DFT results

compound & symmetry & method & result \\
\hline
Y2CuInSe4 & Cmcm & r²SCAN+rVV10 & average Bader charge of Y 1.94 e; average Bader charge of Cu 0.32 e; average Bader charge of In 0.69 e; average Bader charge of Se -1.22 e \\
KScSn2Br8 & P2/m & r²SCAN+rVV10 & E_hull 71 meV atom⁻¹; cohesive energy (E_coh) 3.34 eV/atom; ρ 3.97 g/cm3; ΔEf with SOC -1.334 eV/atom \\